{"formula": "a-HfO2 with a surface OH coverage of 6.7 per nm²", "case": "reaction O-[C6H15Si]* + Hf(NMe2)4 → O-Hf(NMe2)3* + [C6H15Si]NMe2 (Hf(NMe2)4 = tetrakis(dimethylamido)hafnium) at a full inhibitor layer of butyl(dimethylamino)dimethylsilane (bound by SiMe2(nBu)(NMe2) + H* → SiC6H15* + C2H7N; 2.5 per nm²), less one molecule per cell,, 1.19 nm² of surface per supercell", "xc": "r2SCAN+rVV10", "remark": "not checked against measurements; one patch of a glass that a learned potential made; other bonds change too", "reaction energy (from the separated reactants to the adsorbed products) [eV]": -0.05, "reaction energy (from the separated reactants to the separated products) [eV]": -1.05}